{"compound": "Zr5N2(110) surface", "space_group": "C2/c", "method": "r²SCAN", "γ_surf [J/m2]": 2.03}
{"compound": "ScNi2Al", "space_group": "Fm-3m", "system": "(110) surface, no spin", "method": "r²SCAN", "γ_surf [J/m2]": 1.62}